DFT results

amorphous In-Ga-Zn-O (In:Ga:Zn = 4:2:3), O atom (of a hydroxyl; neighbours Zn at 1.98 Å (which has 4 O), In at 2.17 Å (5 O), In at 2.58 Å (5 O); H at 0.982 Å; 0.98 Å from the defect) at interstitial H (charge +1; as a hydroxyl; nearest metals Zn at 2.5 Å, In at 2.6 Å, In at 2.9 Å, In at 3.1 Å and Ga at 3.2 Å) / HSE06 ΔSCF on r²SCAN geometries (remark: a learned potential made the glass; without the cell's charged background, about 0.2 eV higher per unit of positive charge) / core-level O 1s binding-energy shift (relative to its element's mean in the defect-free film): 1.90 eV
POF₃(a) → PF₂O(a) + F(a) on the Ir(111) facet / harmonic transition-state theory on rev-vdW-DF2 (remark: this method missed its lab check on barriers) / log10 of the forward rate constant in s⁻¹ (200 °C): 9.0 / log10 of the forward rate constant in s⁻¹ (300 °C): 9.7 / log10 of the forward rate constant in s⁻¹ (400 °C): 10.2 / log10 of the backward rate constant in s⁻¹ (300 °C, per site at unit coverages): 3.7 / log10 of the reaction probability per collision from the gas (300 °C): -3.9
the gas-phase dissociative ionization e⁻ + TiF(OH) → TiF + OH⁺ + 2 e⁻ / CCSD(T)//ωB97X-D3(BJ) (remark: not checked against measurements) / thermochemical threshold energy at 0 K: 18.37 eV
Mo (molybdenum) (space group #229), S–vacancy complex, relative to the vacancy-free host, S adjacent to 13 Mo, H₂S as S source and H₂ as by-product / RPBE on rescaled r²SCAN geometries (remark: not checked against measurements) / solution energy (without zero-point energy): 1.66 eV / solution energy (with zero-point energy from r2SCAN): 1.56 eV
amorphous SiO₂ surface with an OH density of 4.1 nm⁻², reaction O-H* + RuO4 → O-RuO3(OH)* at a full inhibitor layer of butanoic acid (bound by nPrCOOH + OH* → C4H7O2* + H2O; 3.4 per nm²), at a gas pressure of 10 Pa, in a 1.45 nm² simulation cell / transition-state theory on optB88-vdW//r²SCAN+rVV10 (remark: not checked against measurements; an unconfirmed saddle; one patch of a glass that a learned potential made; the slab has a lower form; with estimated vibrations) / log10 of the rate constant of the reaction from the adsorbed state in s⁻¹ (250 °C): -6.4
AlH(CH₃)₂* fragmentation step giving AlH(CH₃)* + CH₃* on an IrAl(110) slab with an Al/Ir mixed termination / rev-vdW-DF2 (remark: it probably has a faster way to split) / Al-C distance in the transition state (breaking bond): 2.71 Å / magnitude of the transition state's imaginary frequency (rigid slab): 164 cm-1 / net Bader charge on the adsorbate in the transition state: 0.44 e / zero-point correction to the forward barrier: -0.01 eV
product complex of the gas-phase ligand exchange Ni(tmeda)Cl2 + AlH3 → NiH(tmeda)Cl + AlH2Cl, triplet; tmeda: tetramethylethylenediamine / ωB97X-D3(BJ) / entropy at 298 K and 1 bar relative to the separated reactants: -154.7 J/(mol K) / Ni-Al distance (additional bond between the two reactants): 2.50 Å / Ni-Al Mayer bond order (additional bond between the two reactants): 0.41 / Ni-H distance (additional bond between the two reactants): 1.79 Å / Ni-H Mayer bond order (additional bond between the two reactants): 0.33 / total Hirshfeld charge on the first reactant's atoms: 0.06 e
gaseous BrNO, name: nitrosyl bromide / CCSD(T)//ωB97X-D3(BJ) (remark: not checked against measurements; not a one-electron transition, so may not be a spectrum's first strong band) / anion vertical detachment energy (the anion is in loosely held pieces): 3.27 eV
the reaction BBB* → B2* + B* on Si-terminated C54-TiSi2(111) / harmonic transition-state theory on RPBE//rev-vdW-DF2 (remark: the surface itself rearranges; only an estimate, as no saddle converged) / log10 of the forward rate constant in s⁻¹ (200 °C): 7.0 / log10 of the forward rate constant in s⁻¹ (300 °C): 8.0 / log10 of the forward rate constant in s⁻¹ (400 °C): 8.8 / log10 of the backward rate constant in s⁻¹ (300 °C, per site at unit coverages): 6.0
an isolated pair of neutral Ne and P atoms, lowest electronic state found, positive if the P end is positive / scalar-relativistic r²SCAN / dipole moment (1.4 Å apart): -3.39 D / dipole moment (1.5 Å apart): -3.00 D / dipole moment (1.6 Å apart): -2.62 D / dipole moment (1.8 Å apart): -2.18 D / dipole moment (2 Å apart): -1.51 D / dipole moment (2.2 Å apart): -0.98 D
gaseous Mo(C2H4)(CO)3, name: tricarbonyl(ethylene)molybdenum / ωB97M-V//ωB97X-D3(BJ) (remark: not checked against measurements) / vertical ionization energy: 7.62 eV / vertical electron affinity: 1.19 eV / adiabatic electron affinity: 1.45 eV / anion vertical detachment energy: 1.84 eV
the gas-phase dissociative ionization e⁻ + SnF2Br2 → SnF2Br⁺ + Br + 2 e⁻ / CCSD(T)//ωB97X-D3(BJ) (remark: not checked against measurements) / thermochemical threshold energy at 0 K: 12.31 eV
MoCl₅ at the OH-terminated 4H-SiC(0001) surface, one OH per topmost Si, associative (non-dissociative) adsorption at 1.02 nm⁻² / r²SCAN+rVV10 (remark: not checked against measurements; the gap nearly closes, so it's sensitive to the cell and method; an idealized termination) / adsorption energy (negative if bound): -0.50 eV
Al (aluminum) (space group #225), unsupported (111) film with a thickness of 0.69 nm, made, slab of 3 atomic layers, ordered H adlayer (7.3 atoms/nm²) on the top surface, 300 K, transport along [101̄] / RPBE on rescaled r²SCAN geometries (remark: not checked against measurements) / ballistic conductance per width: 7.75 G₀/nm / ballistic conductance per cross-sectional area: 0.853 ×10¹⁵ S/m² / ratio to the bulk's ballistic conductance per area: 0.592 / ratio to the bulk's conductivity (at the same constant relaxation time): 0.376 / ratio to the clean film's ballistic conductance (along the same crystal direction): 0.723
surface step RuO(acac)* → RuO* + acac* on the Ru(101̄1) surface, acac: acetylacetonate / rev-vdW-DF2 (remark: DFT didn't follow the whole path) / Ru-C distance in the transition state (breaking bond): 4.41 Å / magnitude of the transition state's imaginary frequency (rigid slab): 30 cm-1 / net Bader charge on the adsorbate in the transition state: -1.29 e / zero-point correction to the forward barrier: 0.02 eV
ordered Ga₀.₁₂₅Al₀.₈₇₅N (space group #8), In-for-Ga substitution, alloy with an ordered atomic arrangement / DFT (r2SCAN) / distance from the In atom to its nearest neighbour, N (charge 0): 2.08 Å / displacement of the In atom from the lattice site (charge 0): 0.01 Å
wurtzite Al₀.₆₇Sc₀.₃₃N with charge-compensating vacancies on 2.08% of cation sites and 2.08% of N sites, zero stress, one Al₃₁Sc₁₆N₄₇ special quasirandom structure (SQS), single-domain / r²SCAN+rVV10 / elastic constant C11: 289 GPa / elastic constant C12: 145 GPa / elastic constant C13: 125 GPa / elastic constant C33: 181 GPa / elastic constant C44: 96 GPa
hexagonal lanthana, Se-for-O substitution, 1a Wyckoff site, 6 La + 6 O neighbours at a mean 2.94 Å, growth conditions most favourable to the defect, Δμ_Se = -0.25 eV, Δμ_O = -1.69 eV / r²SCAN with HSE06 band edges (remark: not converged with the cell's size; not checked against measurements) / formation energy with Fermi level at valence band top (charge -1): 6.65 eV
N_O in low-density a-InGaZnO₄ (5.24 g/cm³), at the oxygen site bound to gallium at 1.84 and 1.84 Å and to zinc at 2.04 Å before defect formation / HSE06 (relaxed in HSE06) (remark: a learned potential made the glass; not checked against measurements, and a related check on crystals missed; one site in one model) / reaction energy of filling the O vacancy (negative if favourable) (from ½N2, charge 0 when empty and -1 when filled, Fermi level at the conduction band minimum): 0.55 eV / reaction energy of filling the O vacancy (negative if favourable) (from ½N2, charge +2 when empty and -1 when filled, Fermi level at the conduction band minimum): -0.46 eV
wurtzite AlN with In on 4.17% of the cation sites and La on 4.17% of the cation sites, stress-free, one quasi-random Al44In2La2N48 cell, single domain / hybrid DFT (HSE06) (remark: not checked against measurements) / piezoelectric constant e33: 1.48 C/m² / piezoelectric constant e31: -0.59 C/m² / piezoelectric constant e15: -0.40 C/m² / piezoelectric constant e31,f of a clamped film: -1.05 C/m²
Nb3Ga2 (space group P4/mbm), r2SCAN structure / r²SCAN+SOC / mean Fermi velocity: 4.99 ×10⁵ m/s
substrate-free 1L h-BN with one adsorbed Br atom / r²SCAN+rVV10 / most stable charge with Fermi level in mid gap: -1 e
AlN(0001) covered by 3/4 ML OH + 1/4 ML H₂O at Al atop sites, band of the bend of OH bonded to Al (mixed with the torsion of OH2 bonded to Al; the higher in wavenumber of 2 such; 5 modes per cell), simulation cell of 1.0 nm² / DFT (PBEsol) (remark: not checked against measurements; the slab has an unscreened polarization field; rough, from few k-points) / infrared intensity (per cell, summed over both in-plane directions): 690 km/mol
amorphous In-Ga-Zn-O (In:Ga:Zn = 2:3:1), Zn atom (bonded to 4 O at 1.97 to 2.05 Å), quenched structure 2, no defects / LAK on r²SCAN geometries (remark: such values missed their lab check; a learned potential made the glass) / quadrupole coupling C_Q of ⁶⁷Zn: -8.6 MHz
gas-phase reaction SiH3(CH2Ph) → SiH2 + toluene / transition-state theory on ωB97M(2)//PBE0-D3(BJ) (remark: not checked against measurements) / log10 of the high-pressure rate constant in s⁻¹ (200 °C): -18.9 / log10 of the high-pressure rate constant in s⁻¹ (300 °C): -13.2 / log10 of the high-pressure rate constant in s⁻¹ (400 °C): -9.2
gaseous AsH2(nPr) / PBE0-D3(BJ) / As-H distance (centre to ligand): 1.522 Å / As-C distance (centre to ligand): 1.973 Å / intrinsic atomic orbital charge on the central As: 0.20 e / Bader charge on the central As: 0.81 e
amorphous indium gallium oxide with an atomic In:Ga ratio of 1:1, In atom (bonded to 4 O; to 5 O without the defect; 2.15 Å from the defect) at an O vacancy holding one H (charge +1; as H on metal; the missing O was bonded to 2 In and 2 Ga; nearest metals In at 2.2 Å, Ga at 2.4 Å, Ga at 2.4 Å, In at 2.8 Å and Ga at 3.4 Å) / DFT (r2SCAN) (remark: such values missed their lab check, which had only other elements; a learned potential made the glass) / quadrupole coupling C_Q of ¹¹⁵In: -137 MHz / field-gradient asymmetry η: 0.17
polar orthorhombic (Pca21) HfO2 with Ce on 6.25% of the cation sites, (111) film at -1% biaxial strain, one quasi-random Hf30Ce2O64 cell, uniform polarization reversal with oxygen crossing the cation planes, through Pbcm / DFT (LDA) (remark: not checked against measurements) / switching barrier: 153.5 meV per formula unit / energy of the reversed state relative to the start, with the dopants left in place: 3.0 meV per formula unit / spontaneous polarization (half the charge switched along c): 68.2 μC/cm²
diamond-cubic germanium (space group #227), Mo at an interstitial site, growth conditions chosen to minimise the dopant's formation energy, Mo chemical potential -0.43 eV referenced to the element / r²SCAN with HSE06 band edges (remark: an unsure finite-size correction; a lower state may be missing; the defect may not keep this charge in a larger cell; not checked against measurements) / formation energy with Fermi level at valence band top (charge +3): 4.60 eV
surface reaction Al(CH₃)₂Cl(ads) + TiBr₄(ads) → Al(CH₃)₂BrCl(ads) + TiBr₃(ads) on Al-terminated Al₃Ti(110) / harmonic transition-state theory on optB88-vdW//rev-vdW-DF2 (remark: the same calculation in rev-vdW-DF2 missed its lab check on barriers; an adsorbate has partly split; the program warned about an electronic state; only an estimate, as no saddle converged) / log10 of the forward rate constant in s⁻¹ (200 °C, per site at unit coverages): 8.1 / log10 of the forward rate constant in s⁻¹ (300 °C, per site at unit coverages): 9.0 / log10 of the forward rate constant in s⁻¹ (400 °C, per site at unit coverages): 9.7
AbC AcB-stacked antiparallel bilayer HfS₂, P⊥ = 2 GPa, sites bottom → top, anions uppercase / rev-vdW-DF2 with spin-orbit coupling (remark: not checked against measurements) / valence band maximum relative to the vacuum above (at Γ): -6.382 eV / share of the valence band maximum on layer 1 from the bottom: 65 % / share of the valence band maximum on layer 2 from the bottom: 35 % / conduction band minimum relative to the vacuum above (at M): -5.345 eV / share of the conduction band minimum on layer 1 from the bottom: 28 % / share of the conduction band minimum on layer 2 from the bottom: 72 %
diamond cubic Si (space group Fd-3m), Cr on Si's site, neutral, 2 unpaired electrons, 1e20 defects/cm³, 300 K, relaxation-time approximation / HSE06 (partly with r²SCAN force constants) + T-matrix and Boltzmann transport (remark: the same calculation in r2SCAN missed its lab check; leaves out scattering by the defect's spin or reorientation; from a small supercell, whose images affect the defect strongly) / phonon frequency (below which 50% of the heat is carried): 1.5 THz / phonon mean free path (below which 50% of the heat is carried): 1800 nm